| compound | symmetry | case | method | result | observed |
|---|---|---|---|---|---|
| LaLuO3 | C2/m | - | MACE-MPA-0+D3(BJ) (machine-learned potential) | lowest optical phonon at the zone centre (negative if imaginary) 47.94 cm⁻¹ | - |
| Ga6Al2N7P | Cm | - | PET-OMat-S (machine-learned potential) | lowest optical phonon at the zone centre (negative if imaginary) 76.33 cm⁻¹ | - |
| In2NP | Pmc21 | +1% [100] uniaxial strain | PBEsol | lowest optical phonon at the zone centre (negative if imaginary) 58.23 cm⁻¹ | - |
| rhombohedral ScF3 | R-3c | - | PBEsol | lowest optical phonon at the zone centre (negative if imaginary) 25.00 cm⁻¹; mean electronic relative permittivity 2.258; long-wavelength refractive index (mean over directions) 1.502; birefringence (extraordinary less ordinary index) 0.001 | ScF3 (Pm-3m): refractive index = 1.401 (at 589 nm, only one index listed) |
| LuTaO4 | P-4m2 | - | PET-OMat-S (machine-learned potential) | lowest optical phonon at the zone centre (negative if imaginary) -145.3 cm⁻¹ | - |
| HfZrO4 | P-4m2 | -1.5% biaxial strain in the (001) plane | PBE | lowest optical phonon at the zone centre (negative if imaginary) 89.05 cm⁻¹; mean electronic relative permittivity 5.239 | - |
| La2RuAlO6 | P4/mmm | - | PET-OMat-S (machine-learned potential) | lowest optical phonon at the zone centre (negative if imaginary) -72.67 cm⁻¹ | - |
| Ga2Al2N3P | Pm | - | PET-MAD-S 1.6 (machine-learned potential) | lowest optical phonon at the zone centre (negative if imaginary) 125.2 cm⁻¹ | - |
| Ba2SrO3 | P-3m1 | at 2 GPa | PBE | lowest optical phonon at the zone centre (negative if imaginary) 59.82 cm⁻¹; mean electronic relative permittivity 4.168 | - |
| NaLaSn2O6 | Fm-3m | - | PBE | lowest optical phonon at the zone centre (negative if imaginary) -239.4 cm⁻¹ | - |
| AlN | - | (0001) in-plane biaxial strain of +2% | r2SCAN+D4 | lowest optical phonon at the zone centre (negative if imaginary) 256.9 cm⁻¹; mean electronic relative permittivity 4.236 | unstrained AlN (P63mc): electronic permittivity = 4.6 |
| TaIrCo2 | P4/mmm | - | revPBE | lowest optical phonon at the zone centre (negative if imaginary) 120.0 cm⁻¹ | - |
| ScCd2VO6 | P4/mmm | - | PET-OMat-S (machine-learned potential) | lowest optical phonon at the zone centre (negative if imaginary) -433.5 cm⁻¹ | - |
| ordered Ge0.5Sn0.5O2 | P21/c | (001) in-plane biaxial strain of -0.8% | rigid-ion Morse (force field) | lowest optical phonon at the zone centre (negative if imaginary) 156.5 cm⁻¹ | - |
| Fe2IrPdNi4 | Pmmm | - | PET-OMat-S (machine-learned potential) | lowest optical phonon at the zone centre (negative if imaginary) 112.9 cm⁻¹ | - |
| HfS2 | - | nanosheet, biaxially strained in plane by +3% | PET-OMat-S (machine-learned potential) | lowest optical phonon at the zone centre (negative if imaginary) 113.0 cm⁻¹ | - |
| zinc-blende BP | - | (001) in-plane biaxial strain of +3% | SCAN | lowest optical phonon at the zone centre (negative if imaginary) 791.1 cm⁻¹ | - |
| tetragonal WSi2 | I4/mmm | -1.5% biaxial strain in the (100) plane | revPBE | lowest optical phonon at the zone centre (negative if imaginary) 258.4 cm⁻¹ | - |
| NbMoN2 | P-3m1 | - | PET-OMAD-S (machine-learned potential) | lowest optical phonon at the zone centre (negative if imaginary) 177.2 cm⁻¹ | - |
| wurtzite InN | P63mc | +3% biaxial strain in the (10-10) plane | GFN1-xTB (tight binding) | lowest optical phonon at the zone centre (negative if imaginary) 69.60 cm⁻¹ | - |
| GaBPSb | P3m1 | (10-10) in-plane biaxial strain of -0.8% | PET-MAD-S 1.6 (machine-learned potential) | lowest optical phonon at the zone centre (negative if imaginary) 83.87 cm⁻¹ | - |
| La2ScAlO6 | P4/mmm | - | MACE-MPA-0 (machine-learned potential) | lowest optical phonon at the zone centre (negative if imaginary) -94.84 cm⁻¹ | - |
| ordered Cd0.5Zn0.5S | P-4m2 | - | PBE | lowest optical phonon at the zone centre (negative if imaginary) 69.87 cm⁻¹; mean electronic relative permittivity 6.122 | - |
| PbSi3C4 | P3m1 | - | PBEsol | lowest optical phonon at the zone centre (negative if imaginary) 86.20 cm⁻¹ | - |